First-principles data

Task: estimate the r2SCAN on r2SCAN+rVV10 geometries result for an isolated slab of 6 cation layers cleaved from bulk rutile TiO2 (P42/mnm) along the (110) plane (dopants in the surface cation layer: 1 Y for Ti and 1 interstitial H in a bare 2×1 cell of 38 Å²) (remark: not checked against measurements).
Answer: solution energy (taking up bixbyite Y2O3 and H2O and giving off rutile TiO2) 0.225 eV per Y and change in vacuum-level discontinuity on dopant incorporation (surface near the dopants minus remote surface) -1.24 eV

Q: What does one-shot HSE06 on r2SCAN+rVV10 orbitals and geometries give for a T-phase (P42/nmc) Hf0.5Zr0.5O2 (101) film with 6 layers of metal ions and vacuum on both sides (indexed on a 3.6 × 3.6 × 5.2 Å cell, Hf and Zr in alternate planes, with 2 H2O taken up on each face, doped with 2 Y for Hf and 1 O vacancy per 45 Å² cell, dopants in the second cation layer at the face with the higher vacuum level before doping) (remark: not checked against measurements)?
A: The dopant formation energy with bixbyite Y2O3 as source and monoclinic HfO2 as sink is -0.376 eV per Y.